Computed values

Cr2TiO4 (I41/amd), at 600 K / r2SCAN+U / lattice thermal conductivity 4.1 W/m-K / isotopically pure lattice thermal conductivity 4.1 W/m-K / phonon thermal conductivity κph in grains of size 100 nm 3.6 W/m-K / thermal diffusivity α (lattice only) 1.3 mm²/s / constant-volume heat capacity 3.11 MJ/(m³ K) / heat-capacity-weighted anharmonic linewidth (% of frequency) 4.3
MgZnS2 (P-4m2), at 600 K / r²SCAN / lattice thermal conductivity along the a axis 8.4 W/m-K / lattice thermal conductivity κl in the b direction 8.4 W/m-K / c-axis lattice thermal conductivity 6.6 W/m-K
BaErCuS3 (Cmcm), at 300 K / r²SCAN / lattice thermal conductivity 2.9 W/m-K / isotopically pure lattice thermal conductivity 2.9 W/m-K / phonon thermal conductivity κph in grains of size 100 nm 2.2 W/m-K / thermal diffusivity α (lattice only) 1.7 mm²/s / constant-volume heat capacity 1.70 MJ/(m³ K) / heat-capacity-weighted anharmonic linewidth (% of frequency) 1.8
In2TeSe2 (C2/m), at 300 K / r2SCAN+rVV10 / lattice thermal conductivity along the a axis 0.34 W/m-K / lattice thermal conductivity κl in the b direction 2.6 W/m-K / c-axis lattice thermal conductivity 0.85 W/m-K
Sr2CaAl2P4 (C2/m), at 300 K / r²SCAN / lattice thermal conductivity along the a axis 3.0 W/m-K / lattice thermal conductivity κl in the b direction 5.9 W/m-K / c-axis lattice thermal conductivity 2.6 W/m-K
Ba3SiS5 (I4/mcm), at 300 K / r2SCAN+rVV10 / lattice thermal conductivity along the a axis 0.91 W/m-K / lattice thermal conductivity κl in the b direction 0.91 W/m-K / c-axis lattice thermal conductivity 1.0 W/m-K
CaHf(BO3)2 (R-3), at 600 K / r²SCAN / lattice thermal conductivity 3.4 W/m-K / isotopically pure lattice thermal conductivity 3.5 W/m-K / phonon thermal conductivity κph in grains of size 100 nm 2.7 W/m-K / thermal diffusivity α (lattice only) 1.1 mm²/s / constant-volume heat capacity 3.13 MJ/(m³ K) / heat-capacity-weighted anharmonic linewidth (% of frequency) 3.4
Rb2Zr(IO3)6 (R-3), at 600 K / r²SCAN / lattice thermal conductivity along the a axis 0.85 W/m-K / lattice thermal conductivity κl in the b direction 0.85 W/m-K / c-axis lattice thermal conductivity 0.81 W/m-K